Computed values

- α-quartz SiO2, H-Mg pair (H_{i}–Mg_{Si}), net spin 1 μB at charge 0 and 0 μB at charge -1: DD-r²SCAN (0/-) defect level above the top of the valence band 3.68 eV, (0/-) defect level below the bottom of the conduction band 6.90 eV